First-principles data

- Ti(0001) at a terrace loading of 0.8 I/nm², etch step *TiI + *I → TiI2(g) (the Ti is an adatom, and takes I from the terrace), in-plane supercell area: 1.19 nm2: RPBE//r²SCAN+rVV10 (remark: not checked against measurements; its electronic state is in doubt; r2SCAN+rVV10's magnetism here may be an artefact; the open-shell product is less sure) reaction energy (to the separated products) 4.00 eV, desorption energy of the gaseous product 4.01 eV